DFT results

| Crystal | Space group | Case | Functional | Remark | Result |
|---|---|---|---|---|---|
| Pt5S2Se3Te5 | P3m1 | Bi substituting for Te (site 4 of 5), 1 in 15 | r2SCAN+D3(BJ) | - | lattice constant a 3.876 Å; lattice constant c 25.17 Å; mean dopant–neighbour distance over the 3 closest atoms 2.734 Å; change in cell volume per atom -0.127 % |
| (110) Ta3 W5 surface | No. 123 | d_slab = 11.3 Å | r2SCAN+SOC | - | WF 4.83 eV |
| Hf1 Ni1 Rh1 Zn1 | No. 119 | - | DFT (PBEsol) | - | density of states within about 0.4 eV of the Fermi energy 0.383 states/eV per atom |
| Co4 Nb1 W1 | No. 164 | neutral H at an interstitial site (Hᵢ), 36-atom cell, μi = μi(pure element) | r2SCAN+rVV10 | doubtful: it includes the strain energy of another functional's geometry | E_f 0.16 eV |
| HfTiMo2N2 | Pm | neutral B interstitial, 24-atom cell, from the pure elements | SCAN | doubtful: it includes the strain energy of another functional's geometry | E_f 0.59 eV |
| anorpiment (As2S3) | P-1 | Cd substituting for As (site 1 of 4), 1 in 16 | r2SCAN+D3(BJ) | doubtful: it includes the strain energy of another functional's geometry | ΔE_sub 0.81 eV |
| (010) Cr1 Nb1 Te5 surface | No. 11 | d_slab = 9.3 Å | HSE06 hybrid DFT | doubtful: the run may have ended in a false, metastable or unconverged electronic or spin state | magnetic moment per atom 0.43 Bohr magnetons per atom |
| Co3 Nb1 | No. 69 | - | DFT (PBEsol) | - | density of states within about 0.4 eV of the Fermi energy 1.234 states/eV per atom; DOS spin polarization near EF -26.12 %; highest spin magnetic moment among all atomic sites 0.871 Bohr magnetons |
| Fe1 Hf1 In1 Rh1 | No. 216 | neutral Rh vacancy (V_Rh), 32-atom cell, μi = μi(pure element) | DFT (PBEsol) | doubtful | E_f 2.32 eV |
| BaAg2SnS2Se2 | C2 | (100) surface, 8.2 Å film | HSE06 hybrid DFT | - | average nearest-neighbour interatomic distance 2.558 Å; slab thickness between the outermost nuclei 7.294 Å; min. internuclear distance 2.391 Å |
| (110) Fe1 Pt2 W1 surface | No. 123 | d_slab = 7.7 Å | DFT (PBEsol) | - | specific surface energy 2.84 J m-2 |
| In3Ga4AsSb6 | P1 | neutral As-on-Ga antisite (site 1 of 4), 28-atom cell, from the pure elements | HSE06 hybrid DFT | doubtful: it includes the strain energy of another functional's geometry | E_f 1.67 eV |
| CaBiO2I | Cmcm | (110) surface, 15.7 Å film | r2SCAN meta-GGA | - | specific surface energy 0.64 J m-2 |
| As3 Ge1 In1 Zn1 | No. 8 | Bi substituting for Zn (Bi_Zn), on 1 of 6 sublattice sites | optPBE-vdW | - | density of states within about 0.4 eV of the Fermi energy 0.140 states/eV per atom |
| Fe1 Mn1 | No. 166 | - | DFT-LDA | - | magnetic moment per atom 1.43 Bohr magnetons per atom |
| Ge1 La5 Rh2 | No. 69 | - | r2SCAN+SOC | - | density of states within about 0.4 eV of the Fermi energy 0.848 states/eV per atom |
| Ni2Cu3Al3 | P-62m | neutral Al-on-Ni antisite, 24-atom cell | r2SCAN meta-GGA | - | density of states within about 0.4 eV of the Fermi energy 0.209 states/eV per atom |
| Al1 Ba6 In3 O12 | No. 38 | - | DFT (PBEsol) | - | V/N 16.4 Å3/atom |
| hexagonal PuGa₃ | - | Zn substituting for Ga (Zn_Ga), on 1 of 18 sublattice sites | DFT (PBEsol) | not the ground state | density of states within about 0.4 eV of the Fermi energy 1.822 states/eV per atom; DOS spin polarization near EF 74.84 %; total magnetic moment per cell 32.03 Bohr magnetons; highest spin magnetic moment among all atomic sites 4.814 Bohr magnetons |
| (110) Fr1 I3 Zn1 surface | No. 36 | d_slab = 14.5 Å | PET-MAD-S 1.6 (machine-learned potential) | - | specific surface energy 0.12 J m-2 |
| C2 P1 Si1 Zr4 | No. 187 | - | r2SCAN meta-GGA | - | V/N 16.0 Å3/atom |
| Hf1 Se8 Sn1 Ta2 | No. 10 | - | r2SCAN+rVV10 | - | V/N 24.7 Å3/atom |
| CsRbPdSe2 | Imm2 | - | PET-OMat-S+D3(BJ) (machine-learned potential) | - | V/N 30.4 Å3/atom |
| (11-20) Cs2 H6 Si1 surface | No. 164 | d_slab = 5.7 Å | HISS+SOC | - | calculated Eg^dir 3.065 eV |